DFT results

Task: estimate the PBEsol+DMFT result for TiMoSSe3 (P3m1) ((0001) in-plane biaxial strain of -0.8%) (remark: doubtful: differences from other cells or methods may come from unequal k-meshes, smearings or other settings).
Answer: highest instantaneous on-site magnetic moment of the d electrons 1.481 Bohr magnetons and mass enhancement factor 1.075

Task: estimate the PBEsol+DMFT result for distrontium cuprate (Immm) (uniaxial strain ε = +2% along [001]).
Answer: highest instantaneous on-site magnetic moment of the d electrons 0.768 Bohr magnetons